Simulation summary

When the transition state for diffusion of B into the Al-terminated γ-TiAl(110) surface (indices of the four-atom cell, 1.5 B atoms/nm², between its most stable site on the surface and that up to 2.15 Å deep) is calculated with rev-vdW-DF2, the B vibrational frequency (lower of two transverse modes, frozen lattice) is 457 1/cm and the larger of the two boron normal-mode frequencies transverse to the reaction path with the host immobilized is 750 1/cm. When an excess boron atom in a-Ti<sub>42</sub>Si<sub>8</sub>N<sub>50</sub> (in one cell, at the highest saddle of the easiest endless path, with nearby atoms N 1.50, N 1.52, Ti 2.13, Ti 2.13, Ti 2.27, Ti 2.34, Ti 2.47, Ti 2.65 Å away) is calculated with DFT (r2SCAN) (remark: a learned potential made the glass; no mode is imaginary here, as the unstable one also moves the host), the lowest of the three local vibrational mode (LVM) frequencies of B in the frozen host is 552 1/cm, the B local vibrational mode (LVM) frequency (middle of three, fixed host) is 696 1/cm and the vibration frequency of the stiffest of the three boron modes in a static host is 894 1/cm. We ran rev-vdW-DF2 on the inward-diffusion transition state of B at the stepped Rh(211) surface (1.4 B atoms/nm², between its most stable site up to 2.15 Å deep and that 2.15 to 4.3 Å deep) and found that its B vibrational frequency (lower of two transverse modes, frozen lattice) is 434 1/cm and its larger of the two boron normal-mode frequencies transverse to the reaction path with the host immobilized is 829 1/cm. When atomic boron occupying a subsurface interstice of silicon/titanium-terminated TiSi(210) (axes b < c < a, 1.0 B atoms/nm², most stable site 2.15 to 4.3 Å deep) is calculated with rev-vdW-DF2, the smallest of the three boron vibration frequencies in the rigid-lattice approximation is 409 1/cm, the median of the three boron vibration frequencies in the rigid-lattice approximation is 638 1/cm and the highest of three vibrational eigenfrequencies with only the B atom free to move is 696 1/cm.